Simulation summary

compound & space group & method & result \\
\hline
C$_{12}$H$_{25}$Cl$_3$CuN$_4$ & R3 & r2SCAN+rVV10 & incompressibility 21 GPa \\
Zr2V3Fe & R-3m & r2SCAN & C11 200 GPa; C12 72.4 GPa; C13 88.1 GPa; C33 157 GPa; C44 41.9 GPa; C14 11.9 GPa \\
PaCsSb$_2$ & R-3m & r2SCAN+rVV10 & formation energy -0.61 eV per atom \\
Hf2MnZn & P4/mmm & r2SCAN & computed band gap with SOC 0.00 eV \\